Simulation summary

[r²SCAN] Ni1 Rh1 Zr2 (space group Amm2, No. 38): worst-axis ρ0λ = 15.0 ×10⁻¹⁶ Ω m²
[r²SCAN] Cu1 O6 Sr2 Ta1 (space group C2/m, No. 12): energy above the convex hull = 63 meV/atom, E_coh = 5.85 eV per atom, calculated density = 6.72 g/cm3, formation enthalpy with spin-orbit coupling = -2.601 eV per atom